Simulation summary

AgLi2AsTe4 [I-42m]
functional: r2SCAN
volume: 30.3 Å^3/atom

Ba2TlNbO6 [C2/m]
functional: rev-vdW-DF2
remark: doubtful: it includes the strain energy of another functional's geometry
enthalpy of formation: -2.53 eV/atom

orthorhombic TaTi2 [Cmmm]
functional: SCAN
DOS near EF (about ±0.2 eV): 1.989 states/eV per atom

rhombohedral Au2InSn [R3m]
functional: PBEsol
theoretical density: 11.59 g/cm3
average nearest-neighbour interatomic distance: 2.807 Å
lattice constant a: 3.960 Å
length of lattice vector c: 19.86 Å
smallest separation between any gold atom and another atom: 2.792 Å

orthorhombic barium cuprate [Cmmm], uniaxial strain ∥ [010]: +1.6%
functional: HSE12s
elastic strain energy: 2.878 meV atom⁻¹
σ_uniaxial (tensile > 0): 3.804 GPa

tetragonal YbZnSbF [P4/nmm]
functional: SevenNet-0 (machine-learned potential)
remark: doubtful: it relaxed to a cell whose proportions differ from the given one's by over 8%
volume: 20.1 Å^3/atom

C13H10N4O5 [C2]
functional: DD-RSH-CAM
calculated electronic band gap: 4.40 eV

orthorhombic Ta2W3N5 [Amm2], at 10 gigapascals
functional: PBEsol
volume: 10.1 Å^3/atom

monoclinic Cr3WTi2C6 [C2/m], uniaxial strain ∥ [010]: -3%
functional: BEEF-vdW
remark: doubtful
volume: 9.4 Å^3/atom

Sb6SeS5 [P1], at 0.5 GPa
functional: HSE06+D3(BJ)
calculated electronic band gap: 0.00 eV

γ-MnS [P63mc], spins up-down-up-down
functional: rev-vdW-DF2
largest atomic spin magnetic moment: 4.135 Bohr magnetons
energy relative to the solution from a ferromagnetic initial guess: -209.1 meV per Mn atom
measured: MnS (wurtzite, P63mc): ordered moment 5 μB (for Mn)

trigonal NbMo3Se6Te2 [P3m1], ε_biax = +1.6% in the (0001) plane
functional: v2-sregTM
calculated electronic band gap: 0.00 eV